Simulation summary

rhombohedral ZrTaV2O6 in R3, #146 was studied in WC, where its density of states within about 0.2 eV of the Fermi level equals 0.596 states/eV per atom, its spin polarisation near the Fermi level equals 14.29 % and its largest spin moment on one atom equals 2.021 μB.

hexagonal NbPd3Ge2 in P63/mmc, #194 was studied in MACE-MPA-0 (machine-learned potential), where its lowest optical phonon at the zone centre (negative if imaginary) equals 46.18 cm⁻¹.

Within r2SCAN, rhombohedral SrReF6 in R-3, #148 (remark: doubtful) is found to have a mean electron effective mass of 3.96 m_e.

Within LDA, tetragonal Ni5Pd in P4/mmm, #123 is found to have a volume of 10.8 Å³/atom.

Within r2SCAN, triclinic Tl2GeSe3 in P-1, #2 (-1.5% equibiaxial strain in (001)) is found to have a hole mass (harmonic mean over directions) of 0.846 m_e, an energy relative to the unstrained cell of 1.639 meV/atom and a mean in-plane stress, positive in tension of -0.501 GPa.

Within PBEsol, tetragonal Na2AlH5 in P4/mmm, #123 is found to have a hole mass (harmonic mean over directions) of 0.895 m_e and a median energy of the optical transitions of 6.678 eV.

Within PBEsol, NbMnGa in I4mm (on the lattice of VMnGa) is found to have a density of states within about 0.2 eV of the Fermi level of 0.972 states/eV per atom and a mean Fermi velocity of 2.169 10⁵ m/s.

Within EV93, a two-dimensional (2D) nanosheet of NpI3 is found to have an ionization energy of 4.32 eV.